DFT results

With r2SCAN+rVV10, we obtain for a free-standing (101) film of 6 cation layers cut from tetragonal (P42/nmc) HfO2 (indexed on a 3.6 × 3.6 × 5.2 Å cell, 1×2 cell, bare, doped with 2 Y for Hf and 1 O vacancy per 89 Å² cell, dopants in the middle layers) (remark: not checked against measurements; the doped film is only metastable) a ΔE_sol (host + bixbyite Y2O3 → doped host + monoclinic HfO2) of -0.173 eV per Y and an absolute difference in vacuum-level step between the doped and undoped films of 0.19 eV.